Computed values

Crystal  Space group  Functional  Mean surface energy of the equilibrium shape, from slabs that a learned potential alone relaxed [J/m²]  Share of the equilibrium shape on its main form of face, from slabs that a learned potential alone relaxed [%]  Flatness of the equilibrium shape, from slabs that a learned potential alone relaxed  Elongation of the equilibrium shape, from slabs that a learned potential alone relaxed  Sphericity of the equilibrium shape, from slabs that a learned potential alone relaxed
LaRh2P2  P4/nmm  PET-OMat, on slabs that it relaxed and DFT didn't  0.93  25  1  1.11  0.96